Computed values

At the r2SCAN ΔSCF on r2SCAN+rVV10 geometries level, a surface Zn atom (bonded to 3 O, and to Cl of the adsorbate; 1.3 Å below the adsorbate-free surface's top heavy atom; one of 2 alike) beside reacted TaCl5 (split into Cl4Ta (on O and Zn) and Cl (on Zn)) on hydroxylated wurtzite ZnO(0001) surface with 5.6 OH per nm² in bridge sites (coverage 0.92 per nm²) (remark: its lab check passed, but had no case like this; the slab has an unscreened polarization field; the slab's own field lowers the top's lines by roughly 0.2 eV against the substrate's; other products may be lower) shows a Zn 2p3/2 core-level shift with respect to the substrate line of 0.27 eV and an initial-state part of BE(Zn 2p3/2) − BE(substrate Zn 2p3/2) of 0.25 eV.